## wurtzite BeO in P63mc, B on Be's site next to interstitial H, charge -2
r2SCAN results
remark: such values missed their lab check, which had only other elements; functionals differ on Be's initial-state shifts
initial-state Be 1s BE shift vs. pristine bulk (one atom at 2.8 Å from the defect center, lower-valued of 2 distinct environments there): -1.48 eV
Be 1s BE shift vs. defect-free bulk in the initial-state approximation (single atom 2.8 Å from the defect centre, higher-valued of 2 environments at this distance): -1.01 eV
initial-state Be 1s BE shift vs. pristine bulk (one atom, 3.0 Å from defect center): -1.47 eV